First-principles data

When barium at the strontium position (Ba_Sr) (8-fold site) in tetragonal Sr3SiO5 (strontium oxyorthosilicate) [I4/mcm] (substituted fraction x = 1/12) is calculated with r2SCANh, the calculated widest band gap in the vicinity of the Fermi level is 5.142 eV and the calculated energy of the lowest unoccupied state relative to the highest occupied state is 5.142 eV. We ran DFT (r2SCAN) on a neutral vacancy on the cadmium sublattice (V_Cd) (site 2 of 2) in monoclinic barium cadmium antimonide (Ba2Cd2Sb3) [C2/m] (supercell of 28 atoms) and found that its calculated widest band gap in the vicinity of the Fermi level is 0.374 eV and its calculated energy of the lowest unoccupied state relative to the highest occupied state is 0.000 eV. When a neutral vacancy on the phosphorus sublattice (V_P) in trigonal TiBaP2S8 [P-3] (supercell of 36 atoms) is calculated with hybrid DFT (HSE06), the calculated widest band gap in the vicinity of the Fermi level is 1.044 eV, the calculated energy of the lowest unoccupied state relative to the highest occupied state is 0.147 eV, the M_tot per cell is 1 μ_B and the largest single-site spin moment (m_max) is 0.242 μ_B. When copper at the magnesium position (Cu_Mg) in orthorhombic magnesium lanthanum oxide (MgLa2O4) [Cmce] (substituted fraction x = 1/4) is calculated with GW (G0W0 from r2SCAN), the calculated widest band gap in the vicinity of the Fermi level is 3.853 eV and the calculated energy of the lowest unoccupied state relative to the highest occupied state is 3.853 eV. We ran hybrid DFT (HSE06) on antimony at the bismuth position (Sb_Bi) in triclinic BiSrNO5 [P1] (substituted fraction x = 1/4) and found that its calculated widest band gap in the vicinity of the Fermi level is 3.234 eV and its calculated energy of the lowest unoccupied state relative to the highest occupied state is 3.234 eV. We ran hybrid DFT (HSE06) on a neutral vacancy on the strontium sublattice (V_Sr) in monoclinic strontium gold oxide (SrAuO2) [C2/m] (supercell of 24 atoms) and found that its calculated widest band gap in the vicinity of the Fermi level is 2.960 eV and its calculated energy of the lowest unoccupied state relative to the highest occupied state is 0.000 eV. When Sn substituting for In in InGa2AlP4 [P3m1] (1 in 4) is calculated with hybrid DFT (HSE06), the calculated widest band gap in the vicinity of the Fermi level is 1.591 eV and the calculated energy of the lowest unoccupied state relative to the highest occupied state is 0.000 eV. When selenium at the bromine position (Se_Br) (5-fold site) in monoclinic cesium beryllium bromide (CsBeBr3) [C2/m] (substituted fraction x = 1/24) is calculated with DD-RSH-CAM (remark: doubtful), the calculated widest band gap in the vicinity of the Fermi level is 3.927 eV. When Cs4AuBr3 [Cmmm] is calculated with mBEEF, the calculated widest band gap in the vicinity of the Fermi level is 3.823 eV and the calculated energy of the lowest unoccupied state relative to the highest occupied state is 3.823 eV. When TiV2MoO10 [P4] is calculated with hybrid DFT (HSE06), the calculated widest band gap in the vicinity of the Fermi level is 2.600 eV and the calculated energy of the lowest unoccupied state relative to the highest occupied state is 2.600 eV. We ran hybrid DFT (HSE06) on tin at the germanium position (Sn_Ge) (site 2 of 3) in monoclinic ordered Si0.5Ge0.5 [C2] (substituted fraction x = 1/15) and found that its calculated widest band gap in the vicinity of the Fermi level is 1.002 eV and its calculated energy of the lowest unoccupied state relative to the highest occupied state is 1.002 eV. When Si0.5Ge0.5 (alloy, amorphous) is measured, the optical gap is 1.43 eV (film, hydrogenated a-Si,Ge:H, about 50 at.% Ge, magnetron sputtered, Tauc plot). We ran hybrid DFT (HSE06) on Ca2RuAgO6 [R3] and found that its calculated widest band gap in the vicinity of the Fermi level is 1.125 eV, its calculated energy of the lowest unoccupied state relative to the highest occupied state is 1.125 eV and its largest single-site spin moment (m_max) is 1.553 μ_B. We ran DFT-PBEsol on rhombohedral lanthanum palladium zinc oxide (La2PdZnO6) [R-3] and found that its calculated widest band gap in the vicinity of the Fermi level is 1.471 eV and its calculated energy of the lowest unoccupied state relative to the highest occupied state is 1.471 eV. When Cs2KCuF6 [Fm-3m] is calculated with DFT (LDA), the calculated widest band gap in the vicinity of the Fermi level is 4.407 eV and the calculated energy of the lowest unoccupied state relative to the highest occupied state is 1.555 eV. When Ta substituting for Nb (6-fold site) in CsSr2Nb3O10 [P4/mmm] (1 in 6) is calculated with hybrid DFT (HSE06), the calculated widest band gap in the vicinity of the Fermi level is 3.188 eV and the calculated energy of the lowest unoccupied state relative to the highest occupied state is 3.188 eV. We ran r2SCAN+D3(BJ) on a freestanding sheet of bismuth rhodium bromide (BiRhBr6) and found that its calculated widest band gap in the vicinity of the Fermi level is 1.855 eV and its calculated energy of the lowest unoccupied state relative to the highest occupied state is 1.855 eV. We ran LMBJ on O substituting for N (site 2 of 4) in MgAl6HfN8 [C2/m] (1 in 16) and found that its calculated widest band gap in the vicinity of the Fermi level is 2.241 eV and its calculated energy of the lowest unoccupied state relative to the highest occupied state is 0.000 eV. When a neutral vacancy on the indium sublattice (V_In) in tetragonal GaIn4NAs4 [I-4] (supercell of 30 atoms) is calculated with hybrid DFT (HSE06), the calculated widest band gap in the vicinity of the Fermi level is 0.347 eV and the calculated energy of the lowest unoccupied state relative to the highest occupied state is 0.000 eV. When phosphorus at the oxygen position (P_O) (4-fold site) in orthorhombic magnesium copper vanadium oxide (MgCuVO4) [Cmcm] (substituted fraction x = 1/16) is calculated with hybrid DFT (HSE06), the calculated widest band gap in the vicinity of the Fermi level is 1.120 eV, the calculated energy of the lowest unoccupied state relative to the highest occupied state is 1.120 eV, the M_tot per cell is 1 μ_B and the largest single-site spin moment (m_max) is 0.273 μ_B. When a neutral vacancy on the gallium sublattice (V_Ga) (site 5 of 5) in monoclinic Ga5In2P2As5 [Cm] (supercell of 42 atoms) is calculated with DFT (r2SCAN), the calculated widest band gap in the vicinity of the Fermi level is 0.840 eV and the calculated energy of the lowest unoccupied state relative to the highest occupied state is 0.000 eV. We ran hybrid DFT (HSE06) on a neutral Br vacancy in FeOBr [P2/c] (24-atom cell) (remark: doubtful) and found that its calculated widest band gap in the vicinity of the Fermi level is 1.101 eV. We ran DFT-PBEsol on gold at the cadmium position (Au_Cd) in orthorhombic CdCu2SiS4 [Pmn21] (substituted fraction x = 1/4) and found that its calculated widest band gap in the vicinity of the Fermi level is 1.122 eV and its calculated energy of the lowest unoccupied state relative to the highest occupied state is 0.000 eV. Experiment gives undoped CdCu2SiS4 (orthorhombic, Pmn21) a band gap of 2.45 eV. When zircon-type hafnium(IV) silicate is calculated with DSH, the calculated widest band gap in the vicinity of the Fermi level is 8.619 eV and the calculated energy of the lowest unoccupied state relative to the highest occupied state is 8.619 eV. When HfSiO4 (amorphous) is measured, the band gap is 6.0 eV. We ran DFT (LDA) on Sb substituting for B in w-BN [P63mc] (1 in 24) and found that its calculated widest band gap in the vicinity of the Fermi level is 3.373 eV and its calculated energy of the lowest unoccupied state relative to the highest occupied state is 1.007 eV. Experimentally, undoped BN (h-BN, P63/mmc) has a band gap of 5.97 eV (approximate).